Simulation summary

DFT-r2SCAN gives monoclinic AgAl$_{2}$O$_{6}$P [C2/c, monoclinic] (remark: has imaginary modes) a most imaginary phonon frequency of -22 cm-1, a highest phonon frequency of 1199 cm-1 and a highest longitudinal phonon frequency at gamma of 1199 cm-1.
DFT-r2SCAN gives monoclinic La$_{2}$GeRuO$_{8}$ [C2, monoclinic] (remark: has imaginary modes) a most imaginary phonon frequency of -82 cm-1, a highest phonon frequency of 797 cm-1 and a highest longitudinal phonon frequency at gamma of 795 cm-1.
r²SCAN+U predicts that Rb2KFeF6 [Fm-3m] (remark: has imaginary modes) has a most imaginary phonon frequency of -56 cm-1, a highest phonon frequency of 542 cm-1 and a highest longitudinal phonon frequency at gamma of 542 cm-1.
r²SCAN+rVV10 gives orthorhombic HgC$_{10}$N$_{2}$H$_{8}$Br$_{2}$ [Cmmm, orthorhombic] (remark: has imaginary modes) a most imaginary phonon frequency of -83 cm-1, a highest phonon frequency of 3203 cm-1 and a highest longitudinal phonon frequency at gamma of 3203 cm-1.
DFT-r2SCAN predicts that monoclinic Bi$_{2}$Ge$_{3}$S$_{6}$ [C2/m, monoclinic] (remark: has imaginary modes) has a most imaginary phonon frequency of -92 cm-1, a highest phonon frequency of 300 cm-1 and a highest longitudinal phonon frequency at gamma of 298 cm-1.
r²SCAN+rVV10 gives HfS2 [P63/mmc] (remark: has imaginary modes) a most imaginary phonon frequency of -15 cm-1 and a highest phonon frequency of 339 cm-1.
DFT-r2SCAN gives YAlO3 [Imma] (remark: has imaginary modes) a most imaginary phonon frequency of -127 cm-1, a highest phonon frequency of 803 cm-1 and a highest longitudinal phonon frequency at gamma of 803 cm-1.
DFT-r2SCAN predicts that monoclinic Nb$_{3}$BiO$_{9}$ [P2$_{1}$/m, monoclinic] (remark: has imaginary modes) has a most imaginary phonon frequency of -220 cm-1 and a highest phonon frequency of 936 cm-1.
DFT-r2SCAN predicts that monoclinic BiLi$_{5}$O$_{5}$ [C2/m, monoclinic] (remark: has imaginary modes) has a most imaginary phonon frequency of -106 cm-1, a highest phonon frequency of 751 cm-1 and a highest longitudinal phonon frequency at gamma of 751 cm-1.
DFT-r2SCAN predicts that Re2KRb3O9 [P63/mmc, no. 194] (remark: has imaginary modes) has a most imaginary phonon frequency of -128 cm-1 and a highest phonon frequency of 929 cm-1.
r²SCAN+U gives monoclinic CoKRb$_{2}$F$_{6}$ [C2/m, monoclinic] (remark: has imaginary modes) a most imaginary phonon frequency of -21 cm-1, a highest phonon frequency of 549 cm-1 and a highest longitudinal phonon frequency at gamma of 549 cm-1.
r²SCAN+rVV10 predicts that rhombohedral W$_{2}$Ta$_{2}$O$_{11}$ [R$\bar{3}$m, rhombohedral] (remark: has imaginary modes) has a most imaginary phonon frequency of -34 cm-1, a highest phonon frequency of 1079 cm-1 and a highest longitudinal phonon frequency at gamma of 1079 cm-1.
r²SCAN+rVV10 predicts that BaSiTe3 [P-1] (remark: has imaginary modes) has a most imaginary phonon frequency of -17 cm-1, a highest phonon frequency of 400 cm-1 and a highest longitudinal phonon frequency at gamma of 400 cm-1.
DFT-r2SCAN gives trigonal Bi$_{2}$O$_{2}$S [P$\bar{3}$m1, trigonal] (remark: has imaginary modes) a most imaginary phonon frequency of -59 cm-1, a highest phonon frequency of 493 cm-1 and a highest longitudinal phonon frequency at gamma of 491 cm-1.
r²SCAN+U predicts that Rb2KVF6 [C2/m] (remark: has imaginary modes) has a most imaginary phonon frequency of -20 cm-1, a highest phonon frequency of 570 cm-1 and a highest longitudinal phonon frequency at gamma of 570 cm-1.
r²SCAN+rVV10 gives BiMgAuTe3 [P21/m] (remark: has imaginary modes) a most imaginary phonon frequency of -22 cm-1 and a highest phonon frequency of 264 cm-1.
DFT-r2SCAN predicts that triclinic NbBa$_{3}$O$_{6}$ [P1, triclinic] (remark: has imaginary modes) has a most imaginary phonon frequency of -12 cm-1, a highest phonon frequency of 740 cm-1 and a highest longitudinal phonon frequency at gamma of 738 cm-1.
DFT-r2SCAN gives monoclinic Ca$_{4}$Mg$_{4}$O$_{17}$P$_{4}$F$_{3}$ [C2, monoclinic] (remark: has imaginary modes) a most imaginary phonon frequency of -41 cm-1, a highest phonon frequency of 1105 cm-1 and a highest longitudinal phonon frequency at gamma of 1103 cm-1.
r²SCAN+rVV10 gives hexagonal W$_{3}$Se$_{4}$S$_{2}$ [P$\bar{6}$m2, hexagonal] (remark: has imaginary modes) a most imaginary phonon frequency of -9 cm-1, a highest phonon frequency of 426 cm-1 and a highest longitudinal phonon frequency at gamma of 426 cm-1.
r²SCAN+U+rVV10 gives tetragonal CoTl$_{3}$Cl$_{5}$ [I4/mcm, tetragonal] (remark: has imaginary modes) a most imaginary phonon frequency of -30 cm-1, a highest phonon frequency of 333 cm-1 and a highest longitudinal phonon frequency at gamma of 332 cm-1.
DFT-r2SCAN predicts that cubic Ag$_{3}$PS$_{4}$ [P$\bar{4}$3n, cubic] (remark: has imaginary modes) has a most imaginary phonon frequency of -9 cm-1 and a highest phonon frequency of 526 cm-1.
DFT-r2SCAN predicts that orthorhombic MoWO$_{6}$ [Amm2, orthorhombic] (remark: has imaginary modes) has a most imaginary phonon frequency of -65 cm-1, a highest phonon frequency of 1066 cm-1 and a highest longitudinal phonon frequency at gamma of 998 cm-1.
DFT-r2SCAN predicts that trigonal NbTiInO$_{6}$ [P$\bar{3}$1c, trigonal] (remark: has imaginary modes) has a most imaginary phonon frequency of -80 cm-1, a highest phonon frequency of 752 cm-1 and a highest longitudinal phonon frequency at gamma of 748 cm-1.
r²SCAN+U gives natrochalcite-type Mo$_{2}$Co$_{2}$NaO$_{10}$H$_{3}$ (remark: has imaginary modes) a most imaginary phonon frequency of -591 cm-1, a highest phonon frequency of 3509 cm-1 and a highest longitudinal phonon frequency at gamma of 3509 cm-1.